Computed values

According to GGA-PBEsol, the band of the antisymmetric Si-O stretch of O bonded to two Si (one mode per cell) at the reacting site after the step O-H* + SiMe3(NMe2) → O-SiMe3* + HNMe2 on (101) face of α-cristobalite SiO2 bearing 2.4 –OSi(CH3)3 and 2.4 –OH groups per square nanometer (cell covering 1.6 square nanometres) (remark: such values missed their lab check in r2SCAN+rVV10; one of several forms of this termination; the product may have lower forms) has a harmonic frequency ω of 1050 cm⁻¹.

According to GGA-PBEsol, the band of the Hf-Cl stretch of Cl bonded to Hf (one mode per cell) at the reacting site before the step HfCl3* → HfCl2* + Cl* (earlier: HfCl4 dissociates at its bond to Cl) on clean monoclinic HfO2(-111) surface (cell covering 1.3 square nanometres) (remark: such values missed their lab check in r2SCAN+rVV10) has a harmonic frequency ω of 393 cm⁻¹.